First-principles data

According to DFT-r2SCAN, platinum at the (11-21)[1-100] symmetric tilt grain boundary in hcp ruthenium (solute on the Ru site 1.9 Å away from the interface plane, boundary area of 0.84 nm² per solute atom) (remark: this method missed its lab check) has a segregation energy ΔE_seg from a bulk Ru substitutional site (negative if bound) of -0.05 eV.